DFT results

At the DFT (r2SCAN) level, Rh$_3$Tl$_2$Pb in P-6m2, hexagonal shows a mean atomic volume of 20.8 Å³ per atom. At the r2SCAN+U+rVV10 level, Na$_3$MnThCl$_9$ in R-3, rhombohedral shows a density ρ of 3.13 g/cm3 and a ΔE vs. competing phases of 23 meV per atom. At the r2SCAN+rVV10 level, Mn$_2$SnO$_6$ in P4$_2$/mnm, tetragonal shows an E$_f$ of -1.98 eV per atom. According to optB86b-vdW, LaSnBr$_5$ in Amm2, orthorhombic has a density ρ of 4.78 g/cm3 and a ΔE vs. competing phases of 77 meV per atom.